Calculated properties

NiAgCu$_4$ (P$\bar{3}$m1, #164) was studied in PBEsol+DMFT, where its max. long-lived d moment (PM state) equals 0.251 μB, its largest instantaneous d-shell moment m$_{inst}$ equals 1.010 μB and its QP mass enhancement equals 1.608.
Chromium substituting for copper ($\mathrm{Cr_{Cu}}$) in chalcopyrite copper gallium telluride (1-in-10 replacement) was studied in PBEsol+DMFT, where its max. long-lived d moment (PM state) equals 4.685 μB and its largest instantaneous d-shell moment m$_{inst}$ equals 4.721 μB.